cubic AlCo (P213), neutral Al-on-Co antisite (AlCo), Al-rich case, periodic cell with 32 atoms
functional: MACE-MPA-0 (machine-learned potential)
defect formation enthalpy ΔH_f: -0.78 eV

orthorhombic Br4CsKPd (Pmmm), neutral Br vacancy defect (VBr), calculated in a cell of 28 atoms
functional: B3LYP
remark: doubtful
calculated max. energy gap near E_F: 1.969 eV

cubic CoMnNi2 (F-43m), (110) surface plane, 4.0 Å thick
functional: DFT (PBEsol)
mean nearest-neighbour (NN) spacing: 2.354 Å
film thickness measured between the outermost atomic centers: 2.482 Å
minimum atomic pair distance r_min: 2.344 Å

trigonal ordered InSe0.5S0.5 (P3m1), Al substitutional on In (AlIn) (site 3 of 4), 1-in-16 replacement
functional: PBE+D3(BJ)
lattice constant a: 3.938 Å
cell length c: 16.33 Å
average bond length at the dopant site (4 nearest neighbors): 2.506 Å
ΔV_atom/V_atom: -1.112 %

PtCuAl2 (P21), (001) surface, 9.6 Å film
functional: DFT (PBEsol)
calculated band gap E_g: 0.00 eV

orthorhombic ordered Hf0.5Zr0.5O2 (Cmmm), (100) surface plane, 10.3 Å thick
functional: DFT (PBE)
γ_surf: 1.08 J/m^2

orthorhombic CoNiSi2 (Pmm2), (110) surface plane, 6.5 Å thick
functional: r2SCAN+rVV10
average DOS within approximately ±0.2 eV of the Fermi level: 0.486 states/eV per atom
spin polarisation in the vicinity of the Fermi level: -14.03 %
largest on-site spin moment: 0.758 Bohr magnetons

ordered BiBr0.5Cl2.5, ultrathin sheet
functional: LAK
remark: doubtful
electron affinity χ: 4.31 eV

TaNbSb2 (Imm2), (100) surface, 3.7 Å film
functional: DFT (PBEsol)
WF: 4.82 eV

trigonal AsBi3Ca2Mg4 (P3m1), In substitutional on Mg (InMg) (site 3 of 4), 8.33% In-doped
functional: DFT-LDA
calculated max. energy gap near E_F: 0.463 eV
calculated HOMO-LUMO energy gap ΔE_HL: 0.000 eV

B19 TiPt (Pmma), (001) surface, 4.8 Å film
functional: PW91
average DOS within approximately ±0.2 eV of the Fermi level: 0.854 states/eV per atom

hexagonal CrSi2 (P6422), (0001) surface plane, 6.4 Å thick
functional: DFT (PBE)
remark: doubtful
mean nearest-neighbour (NN) spacing: 2.418 Å
film thickness measured between the outermost atomic centers: 4.350 Å
minimum atomic pair distance r_min: 2.343 Å

orthorhombic B2CoMn (Pmn21)
functional: DFT (PBEsol)
ΔE_f: -0.47 eV/atom

rhombohedral C2FeMnO6 (R-3)
functional: PBEsol+U
remark: not the ground state
largest on-site spin moment: 4.653 Bohr magnetons

GeSiO4 (I41md), (110) surface, 4.3 Å film
functional: RPBE
electron affinity χ: 5.69 eV

trigonal ordered MoS0.5Se1.5 (P3m1), As substitutional on Se (AsSe) (site 1 of 3), 1-in-12 replacement
functional: MACE-MPA-0+D3(BJ) (machine-learned potential)
energy of substitution: 1.24 eV